Calculated properties

At the r²SCAN level, Ti12Ga3Ge (P-6m2) shows a G-modulus of 58 GPa and a Young's modulus of 150 GPa.
At the r2SCAN+rVV10 level, In4Se3S2 (C2/m) shows a G-modulus of 21 GPa and a Young's modulus of 54 GPa.
According to r²SCAN, GdSi2 (P6/mmm) has a G-modulus of 38 GPa and a Young's modulus of 99 GPa.
According to r²SCAN, CaTh3As4 (Pm-3m) has a G-modulus of 51 GPa and a Young's modulus of 130 GPa.
According to r²SCAN, Li5Ni7O12 (P1) has a G-modulus of 78 GPa and a Young's modulus of 198 GPa.
At the r²SCAN level, Hf15WO32 (P1) shows a G-modulus of 119 GPa and a Young's modulus of 304 GPa.
At the r²SCAN level, FePd23Sb12Te12 (R3) shows a G-modulus of 28 GPa and a Young's modulus of 77 GPa.
According to r²SCAN, beta-FeP4 has a G-modulus of 126 GPa and a Young's modulus of 294 GPa.
At the PBEsol level, TaSn2 (Fddd) shows a G-modulus of 56 GPa and a Young's modulus of 144 GPa.
According to r²SCAN, Sr3Mn2O7 (I4/mmm) has a G-modulus of 95 GPa and a Young's modulus of 237 GPa.
According to r²SCAN, Y2Co3Al9 (Cmcm) has a G-modulus of 85 GPa and a Young's modulus of 206 GPa.
At the PBEsol level, Nb36MnSi23 (Pmm2) shows a G-modulus of 121 GPa and a Young's modulus of 303 GPa.
According to r²SCAN, AuTaS2 (P-6m2) has a G-modulus of 51 GPa and a Young's modulus of 135 GPa.
According to r²SCAN, YNi2Ge3 (I4/mmm) has a G-modulus of 61 GPa and a Young's modulus of 158 GPa.
According to r2SCAN+U, Na2Cu5Si4O14 (P-1) has a G-modulus of 42 GPa and a Young's modulus of 104 GPa.
At the LDA level, CaRhBi2 (P4/nmm) shows a G-modulus of 27 GPa and a Young's modulus of 70 GPa.